DFT results

With transition-state theory on HSE06-D3(BJ)//r²SCAN+rVV10, we obtain for MoCl5 adsorbed on a full inhibitor layer of 3-hexyne (bound by hexyne + H* → C6H11*; 2.7 per nm²) on non-crystalline TiO2 with 4.1 surface OH groups per square nanometer (1.46 nm² of surface per supercell) (remark: not checked against measurements; one patch of a glass that a learned potential made; with estimated vibrations) an Arrhenius activation energy E_a,des for desorption of the intact molecule, T = 400 °C of 1.21 eV, a log10 of the molecular desorption rate constant in s⁻¹ at 250 °C of 6.8, a log10 of the molecular desorption rate constant in s⁻¹ at 400 °C of 9.5 and a log10 of the molecular desorption rate constant in s⁻¹ at 550 °C of 11.1.